DFT results

Compound & System & Theory & Remark & Bader charge of O (ground state) [e] \\
\hline
CH$_{3}$-terminated amorphous SiO$_{2}$ (4.1 Si-CH$_{3}$ nm⁻²) & O atom (in O2; bonded to O, and to C of the surface) of reacted O3 (split into CH3O (with CH3 from the slab, with no bond to the surface) and O2 (on C and Si)), 0.69 nm⁻² coverage & r2SCAN on r2SCAN+rVV10 geometries & one small patch, and a learned potential made the glass; other products may be lower & -0.57 \\